Simulation summary

Crystal; Space group; Case; Theory; Remark; Result
Cu; Fm-3m; cleavage through a sheet of Ag on Cu sites in the (111) plane, 9.04 Ag per nm² or 1 per 2 primitive cells of the plane, neutral cell, cut between atomic planes 2.06 Å apart, with Ag in the crystal before cleaving; r²SCAN; -; "Ag Bader charge -0.12 e; closest Ag–Ag separation 2.527 Å; dilation normal to the plane of the sheet 0.31 Å"
polar orthorhombic (Pca21) ZrO2 with Nd on 6.25% of the cation sites and compensating vacancies on 1.56% of the O sites; -; (111) film at -2% biaxial strain, one quasi-random Zr30Nd2O63 cell, uniform polarization reversal with oxygen crossing the cation planes, through Pbcm; PBEsol; not checked against measurements; "ferroelectric switching barrier 118.4 meV per formula unit; ΔE(reversed − initial), same dopant site occupancy 10.8 meV per formula unit; half of the polarisation reversal 2P_s along the c-axis 65.5 μC/cm²"
reaction Sc(MeCp)* → Sc* + (MeCp)* on Sc/Si-terminated ScSi(010) (axes c < a < b); -; -; r2SCAN+rVV10//rev-vdW-DF2; "the same calculation in rev-vdW-DF2 missed its lab check; the saddle has no imaginary mode on a rigid slab; DFT didn't follow the whole path"; forward barrier Ea,fwd, referenced to the adsorbed reactant 1.23 eV
initially bare Cu2O(111) surface at HBr coverage of 4.8 nm⁻²; -; 1.24 nm^2 surface supercell; r2SCAN+rVV10; a rebuilt layer, which a real surface needn't reach; number of broken back bonds per cell 12
hafnon (HfSiO4); -; C interstitial defect (C_i), in the energetically most favorable arrangement on its migration route; PBEsol; "a rival form or path lies close; not checked against measurements"; "lowest eigenvalue of the elastic dipole tensor in charge state +4, with the Fermi level at the VBM (positive for lattice expansion) 8.4 eV; middle eigenvalue of the elastic dipole tensor, charge state +4, EF at the valence band maximum (positive for lattice expansion) 12.0 eV; most positive principal value of the elastic dipole tensor for charge state +4, Fermi level pinned at the VBM (positive for an expansive defect) 20.9 eV"
the reaction Si2H6* + F* → SiH3SiH2* + HF* on Ru(0001) precovered with 11.8 F per nm²; -; 1.02 nm² cell; rev-vdW-DF2; "not checked against measurements; it may split as it lands; an adsorbed state may be short-lived"; energy of reaction with all species adsorbed separately -1.14 eV
cubic diamond (C); -; C–Mg complex (C_i–Mg_C), charge -2, C1 but nearly Cs symmetry, further mode above the host's phonon bands: the 4th highest of 5 calculated, largest on a C with 4 C as neighbours; r²SCAN; the defect has a further local mode, which wasn't calculated; ν_harm 1420 1/cm
gas-phase insertion reaction of SiF2 with InF3 giving In(SiF3)F2; -; -; r2SCAN-D4//ωB97X-D3(BJ); -; enthalpy of reaction at 298 K -297.8 kJ/mol